Within LAK on r2SCAN geometries, a Ga atom (bonded to 4 O; 2.50 Å from the defect) at an O vacancy with one H 2.2 Å away (charge -1; as H on metal; the missing O was bonded to 3 Ga; the metals nearest to the vacant site are Ga at 1.5 Å, Ga at 1.6 Å, Ga at 2.2 Å, In at 3.2 Å and Ga at 3.4 Å) in amorphous In-Ga oxide (In:Ga = 1:5) (remark: such values missed their lab check; a learned potential made the glass; metals trap two of the electrons, and in HSE06 such forms are almost never as stable as charge +1) is found to have a C_Q (e²qQ/h) of ⁷¹Ga of 8.9 MHz.